Calculated properties

Q: What does DFT-HSE06 give for C10H16BrCuN4Se2 (space group C2/c)?
A: The calculated band gap is 4.21 eV.

Q: What does DFT-HSE06 give for alpha-Ga2O3 (space group R-3c)?
A: The calculated band gap is 4.63 eV.
Measurements on Ga2O3 (R-3c) find a band gap of 5.1 eV (α, corundum).